PET-OMat-S+D3(BJ) (machine-learned potential) gives monoclinic RuO₄ (space group C2/c) (at a pressure of 8 GPa) a cell volume per atom of 12.2 Å3/atom.

GGA-PBE predicts that orthorhombic AgCuO₄ (space group Amm2) (at a pressure of 5 GPa) has a DOS near EF (about ±0.2 eV) of 0.702 states/eV per atom.

GGA-PBEsol gives hexagonal ZrNi₆Si₆ (space group P6/mmm) (+0.75% axial strain in the [0001] direction) a cell volume per atom of 12.1 Å3/atom.

mBJ predicts that Sn4GeSiO8 (space group P3m1) (remark: doubtful) has an effective mass of electrons of 0.62 mₑ.